Simulation summary

r2SCAN meta-GGA gives Sm2Co17H3 (R-3m) a resistivity times mean free path along worst axis of 21.6 ×10⁻¹⁶ Ω m² and a spin polarisation of current of 79 %. r2SCAN meta-GGA predicts that Ba2Pt6BSb (R-3m) has a resistivity times mean free path along worst axis of 45.4 ×10⁻¹⁶ Ω m². r2SCAN meta-GGA predicts that Y₂SiSe (I4₁/amd) has a resistivity times mean free path along worst axis of 78.9 ×10⁻¹⁶ Ω m². r2SCAN meta-GGA predicts that RbCaFe₄As₄ (P4/mmm) has a resistivity times mean free path along worst axis of 777 ×10⁻¹⁶ Ω m². r2SCAN meta-GGA gives Hf₂Pt₃Ag (P4mm) a resistivity times mean free path along worst axis of 24.6 ×10⁻¹⁶ Ω m². r2SCAN meta-GGA gives Pd₂Pt₈Al (Immm) a resistivity times mean free path along worst axis of 17.1 ×10⁻¹⁶ Ω m². r2SCAN meta-GGA gives Ni₂RuPtAl₄ (R3̄m) a resistivity times mean free path along worst axis of 14.2 ×10⁻¹⁶ Ω m². r2SCAN meta-GGA gives LaMgGa6 (Pmm2) a resistivity times mean free path along worst axis of 16.9 ×10⁻¹⁶ Ω m².